DFT results

| Crystal | Space group | System | Theory | Remark | Result |
|---|---|---|---|---|---|
| Zn2Pd3Hf3 | P6_3/mcm | indium at the zinc position, 1 of 8 replaced | r²SCAN-L | doubtful: the average over energy may be far from the value at the Fermi level itself, and can even change the other way | density of states N(E) averaged over approximately EF ± 0.4 eV 0.608 states/eV per atom |
| Co2CrTi | P4/mmm | neutral cobalt-on-chromium antisite defect, calculated in a cell of 32 atoms | r²SCAN | doubtful | density of states N(E) averaged over approximately EF ± 0.4 eV 0.493 states/eV per atom; electron spin polarization in an energy window around EF 42.38 %; net μ_spin per cell 33.06 Bohr magnetons; maximum local spin moment 2.550 Bohr magnetons |
| Al8Fe5 | I-43m | thallium at the aluminum position (12-fold site), 1 of 16 replaced | HSE12s | - | density of states N(E) averaged over approximately EF ± 0.4 eV 0.275 states/eV per atom; electron spin polarization in an energy window around EF -3.37 %; net μ_spin per cell 24.57 Bohr magnetons; maximum local spin moment 3.024 Bohr magnetons |
| AuSc2Mg | P4/mmm | neutral magnesium-on-gold antisite defect, calculated in a cell of 32 atoms | r²SCAN | - | density of states N(E) averaged over approximately EF ± 0.4 eV 0.644 states/eV per atom |
| TiWMoAl9 | Fmm2 | - | r²SCAN | - | density of states N(E) averaged over approximately EF ± 0.4 eV 0.327 states/eV per atom |
| In3S4 | I41/amd | Zn substituting for In (6-fold site), 1 in 12 | PBEsol | - | density of states N(E) averaged over approximately EF ± 0.4 eV 0.277 states/eV per atom |
| AuAg3O4 | P-1 | - | r²SCAN | - | density of states N(E) averaged over approximately EF ± 0.4 eV 0.294 states/eV per atom; formation energy referenced to the C2/c phases of AuO and AgO -5.012 meV atom⁻¹ |
| W2VHfO10 | Cm | - | SCAN+rVV10 | - | density of states N(E) averaged over approximately EF ± 0.4 eV 0.124 states/eV per atom; electron spin polarization in an energy window around EF 76.09 %; maximum local spin moment 0.730 Bohr magnetons |
| Ir5Cr | Cmmm | molybdenum at the chromium position, 1 of 6 replaced | PBEsol | - | density of states N(E) averaged over approximately EF ± 0.4 eV 0.850 states/eV per atom; electron spin polarization in an energy window around EF 13.78 %; net μ_spin per cell 3.914 Bohr magnetons; maximum local spin moment 1.139 Bohr magnetons |
| VGa2O4 | Imma | neutral O interstitial, 28-atom cell | AM05 | - | density of states N(E) averaged over approximately EF ± 0.4 eV 0.262 states/eV per atom; net μ_spin per cell 0.001 Bohr magnetons; maximum local spin moment 2.211 Bohr magnetons |
| RhMnAs | P6_3mc | neutral arsenic-on-manganese antisite defect, calculated in a cell of 36 atoms | PBEsol | - | density of states N(E) averaged over approximately EF ± 0.4 eV 0.530 states/eV per atom; electron spin polarization in an energy window around EF -8.20 %; net μ_spin per cell 36.81 Bohr magnetons; maximum local spin moment 3.446 Bohr magnetons |
| Zn9Ti2La | C2/m | neutral missing zinc atom (6-fold site), calculated in a cell of 36 atoms | optPBE-vdW | - | density of states N(E) averaged over approximately EF ± 0.4 eV 0.608 states/eV per atom; electron spin polarization in an energy window around EF -8.82 %; net μ_spin per cell 7.57 Bohr magnetons; maximum local spin moment 0.865 Bohr magnetons |
| RhHf5Sb2 | I4/mcm | - | HSE06 | - | density of states N(E) averaged over approximately EF ± 0.4 eV 0.725 states/eV per atom |
| Y2La3Se6 | C2/m | - | r²SCAN+D3(BJ) | - | density of states N(E) averaged over approximately EF ± 0.4 eV 0.330 states/eV per atom |
| IrSn2 | Fm-3m | Be substituting for Sn, 3.12% Be | PBEsol | - | density of states N(E) averaged over approximately EF ± 0.4 eV 0.474 states/eV per atom |
| RuScK2O6 | Fm-3m | lutetium at the scandium position, 1 of 4 replaced | rev-vdW-DF2 | - | density of states N(E) averaged over approximately EF ± 0.4 eV 0.402 states/eV per atom |
| Ag8CuIn5 | P3m1 | - | HISS | - | density of states N(E) averaged over approximately EF ± 0.4 eV 0.239 states/eV per atom |
| Y2RuCoSi2 | P-4m2 | neutral Ru vacancy, 24-atom cell | r²SCAN | - | density of states N(E) averaged over approximately EF ± 0.4 eV 0.577 states/eV per atom |
| Ga2Cu2MgSr | C2/m | indium at the magnesium position, 1 of 4 replaced | PBEsol | - | density of states N(E) averaged over approximately EF ± 0.4 eV 0.398 states/eV per atom |
| GaCu2AgS4 | Pmn2_1 | - | HSE06 | - | density of states N(E) averaged over approximately EF ± 0.4 eV 0.478 states/eV per atom |
| MnCuYGe2 | I-4m2 | neutral germanium-on-manganese antisite defect, calculated in a cell of 25 atoms | PBEsol | - | density of states N(E) averaged over approximately EF ± 0.4 eV 0.498 states/eV per atom; electron spin polarization in an energy window around EF -23.44 %; net μ_spin per cell 10.88 Bohr magnetons; maximum local spin moment 2.621 Bohr magnetons |
| Ba3Sr2Sb3 | P63/mcm | - | HSEsol | - | density of states N(E) averaged over approximately EF ± 0.4 eV 0.326 states/eV per atom |
| MoTiV2S8 | Pmm2 | phosphorus at the sulfur position (next to 2 Mo and 1 V), 12.5% P substitution | r²SCAN | - | density of states N(E) averaged over approximately EF ± 0.4 eV 0.323 states/eV per atom; electron spin polarization in an energy window around EF 5.50 %; net μ_spin per cell 1.878 Bohr magnetons; maximum local spin moment 1.364 Bohr magnetons |
| InMg8 | I4/mmm | neutral missing magnesium atom (next to 2 In and 10 Mg), calculated in a cell of 27 atoms | r²SCAN+D3(BJ) | - | density of states N(E) averaged over approximately EF ± 0.4 eV 0.396 states/eV per atom |
| TaCoBa2O6 | Fm-3m | tungsten at the tantalum position, 1 of 4 replaced | PBEsol | - | density of states N(E) averaged over approximately EF ± 0.4 eV 0.416 states/eV per atom; electron spin polarization in an energy window around EF -59.31 %; net μ_spin per cell 14.29 Bohr magnetons; maximum local spin moment 2.768 Bohr magnetons |
| AlPd2La5 | Fmmm | - | HSE06 | - | density of states N(E) averaged over approximately EF ± 0.4 eV 0.863 states/eV per atom |
| Sn3Sc5 | P6_3/mcm | - | r²SCAN | - | density of states N(E) averaged over approximately EF ± 0.4 eV 0.669 states/eV per atom |
| Cu3Au-type Cu3Pd | - | arsenic at the copper position, 1 of 24 replaced | r²SCAN+rVV10 | - | density of states N(E) averaged over approximately EF ± 0.4 eV 0.296 states/eV per atom |
| CuV3 | Pm-3n | neutral missing vanadium atom, calculated in a cell of 32 atoms | r²SCAN | doubtful | density of states N(E) averaged over approximately EF ± 0.4 eV 1.039 states/eV per atom; electron spin polarization in an energy window around EF 1.40 %; net μ_spin per cell 2.699 Bohr magnetons; maximum local spin moment 1.713 Bohr magnetons |
| FeIr4Al3 | P4/mmm | neutral Fe vacancy, 32-atom cell | r²SCAN | - | density of states N(E) averaged over approximately EF ± 0.4 eV 0.175 states/eV per atom; electron spin polarization in an energy window around EF 12.47 %; net μ_spin per cell 12.99 Bohr magnetons; maximum local spin moment 3.470 Bohr magnetons |
| D88 Ti5Si3 | - | copper at the titanium position (15-fold site), 1 of 20 replaced | r²SCAN | - | density of states N(E) averaged over approximately EF ± 0.4 eV 0.639 states/eV per atom |
| Ti5Si2N3 | Immm | - | HSE06 | - | density of states N(E) averaged over approximately EF ± 0.4 eV 0.458 states/eV per atom |